DFT results

| formula | space group | system | theory | remark | result |
|---|---|---|---|---|---|
| shorted FeCAP made of (001)-oriented Pca21 Hf0.5Zr0.5O2 and W(110) electrodes | - | 8 cation layers thick, ordered alloy, bcc W strained to match the film, abrupt single-domain model, polarization referenced to cubic fluorite, top interface with all outermost cations replaced by Sc and 1/2 O removed per outermost cation, polarization pointing away from that interface | r2SCAN+rVV10 | the same calculation in HSE06 missed its lab check | n-type Schottky barrier with polarisation pointing away from the interface 2.40 eV; n-type Schottky barrier with polarisation pointing towards the interface 2.03 eV; hole barrier Φh at the interface with negative bound polarization charge 2.22 eV; hole barrier height for polarization directed toward the interface 2.58 eV |
| O vacancy near the a-Al2O3/SnO(001) interface | - | site with bonds to 3 Al in the amorphous Al2O3 layer, 2.6 Å from interface 2, EF at the top of the SnO valence band, with respect to O2 molecules | r2SCAN+rVV10 | one site in one model; a lower structure may be missing; not checked against measurements | formation energy, charge state +2 6.51 eV |
| Co substituting for Ni at the Σ7 (321)[-111] symmetric tilt grain boundary in CsCl-type NiAl | - | 1.09 solute atoms per nm² | PBEsol + Landauer transport | the same calculation in r2SCAN missed its lab check on pure metals' clean boundaries; what a magnetic solute adds depends strongly on the functional; the functionals differ on the solute's moment; may not be converged; its magnetic state is unsure | specific resistance, ↑ spin channel only 1.55 fΩ m²; specific resistance of the spin-down channel 1.55 fΩ m² |
| uncovered (110) face of molybdenum | - | band of the C-H stretch of CH2 bonded to three Mo (the higher in wavenumber of 2 such; one mode per cell) at the reacting site after the step Me* → CH2* + H* (earlier: Me is adsorbed alone), A_cell = 1.1 nm² | rev-vdW-DF2 | the product may have lower forms | bond length averaged over the stretching bonds 1.106 Å |
| amorphous Ga-Zn-O with Ga:Zn = 1:5 | - | Zn atom (bonded to 3 O; to 4 O without the defect; 3.58 Å from the defect) at an O vacancy holding one H (charge -1; as H on metal; the missing O was bonded to 1 Ga and 3 Zn; nearest metals Zn at 1.6 Å, Zn at 2.2 Å, Zn at 2.2 Å, Ga at 2.3 Å and Zn at 3.3 Å) | r²SCAN | such values missed their lab check; a learned potential made the glass; it may ionize in a larger cell; metals trap two of the electrons, and in HSE06 such forms are almost never as stable as charge +1 | ⁶⁷Zn quadrupolar coupling constant C_Q 19.0 MHz; electric field gradient asymmetry parameter 0.43 |
| amorphous mixed oxide of indium, gallium and zinc in the atomic proportions 2:3:1 | - | O atom (bonded to 3 In; 3.52 Å from the defect) at an O vacancy (charge 0; the missing O was bonded to 2 In and 2 Ga; nearest metals Ga at 1.6 Å, In at 1.8 Å, In at 2.5 Å, Ga at 2.8 Å and Zn at 2.9 Å) | r²SCAN | such values missed their lab check; a learned potential made the glass | NQCC C_Q for ¹⁷O 5.85 MHz; electric field gradient asymmetry parameter 0.27 |
| splitting of the germanium–oxygen bond in GeH3-OH by the joint action of HF and the H3O⁺ cation in water | - | associative reaction path, 1 M etchant as a preformed complex, 3 added explicit waters | ωB97M-V/C-PCM//B3LYP-D4 | this method missed its lab check | Gibbs energy of activation at 25 °C taken as the largest increase from the reactants or any preceding minimum 10.9 kJ mol⁻¹; log10 of the Eyring rate constant per bond (s⁻¹) at 25 °C and 1 M preassociated etchant 10.9 |
| α-cristobalite SiO2(101) slab with single (Q3) silanols at a coverage of 4.9 nm⁻² | - | C atom (bonded to 2 H, O and C; one of 4 alike) of intact adsorbed Ti(OEt)4, surface coverage 0.61 nm⁻² | PBEsol ΔSCF on r2SCAN+rVV10 geometries | not checked against measurements | core-level C 1s binding-energy shift (relative to C bonded to 2 H, O and C in gaseous Ti(OEt)4) -0.42 eV |
| Bi/RuAl(110) (single adatom, bare surface) | - | - | RPBE | the same calculation in r2SCAN+rVV10 missed its lab check on barriers | activation energy for adatom hopping along the easiest direction 0.498 eV |
| amorphous In-Ga oxide (In:Ga = 1:2) | - | O atom (bonded to 1 In and 2 Ga at 1.87 to 2.08 Å), defect-free, quenched sample 6 | LAK on r2SCAN geometries | such values missed their lab check; a learned potential made the glass | NQCC C_Q for ¹⁷O 5.24 MHz |
| bixbyite In2O3 | No. 206 | defect pair of a F-on-O substitution and a missing In atom (F_O–v_In), 6-fold O-coordinated In site, mean distance 2.19 Å, total magnetic moment 1 μB for q = -1 and 0 μB for q = -2 | HISS | one charge is never the lowest (negative U); such barriers missed their lab check, and real ones can be far lower | classical thermal barrier for electron capture from the 1D configuration-coordinate model, starting charge state -1 0.00 eV; electron capture barrier from Marcus theory (initial charge state -1) 0.00 eV |
| TaAl3 | I4/mmm | D022 structure, in shear on (110) along [1-11], other stresses relaxed | r²SCAN | - | effective elastic constant of the slowest sound wave at shear strain γ = 14% 27.6 GPa; effective elastic constant of the slowest sound wave at shear strain γ = 17.5% 16.8 GPa |